DFT results

According to r2SCAN on HSE06 geometries, a F(O) center in zircon (ZrSiO₄) (charge 0, spin 1/2, about Cs symmetry, nucleus: Zr with 7 O at 2.12 to 2.34 Å, with the most spin) (remark: this charge is never the stable one) has a net spin on the atom (in its Voronoi cell) of 0.611 electrons.

At the PBEsol on HSE06 geometries level, Si on Hf's site next to Y on Hf's site in HfSiO4 in I41/amd (charge 0, spin 1/2, about Cs symmetry, nucleus: Hf with 8 O at 2.08 to 2.29 Å, 4.13 Å from the atom with the most spin) (remark: a lower, rearranged state exists) shows a net spin on the atom (in its Voronoi cell) of 0.000 electrons.

According to r2SCAN on HSE06 geometries, the Hf(Si)–Mg(Si) center in β-trisilicon tetranitride (charge -1, spin 1/2, about Cs symmetry, nucleus: Si with 4 N at 1.69 to 1.72 Å, 1.69 Å from the atom with the most spin) has a net spin on the atom (in its Voronoi cell) of 0.006 electrons.

At the r2SCAN on HSE06 geometries level, the Al(C)–Sn(C) center in carbon in Fd3̄m (charge 0, spin 1/2, about Cs symmetry, nucleus: C with 4 C at 1.48 to 1.59 Å, 2.3 Å from the atom with the most spin, mean of 2 alike) shows a net spin on the atom (in its Voronoi cell) of 0.021 electrons.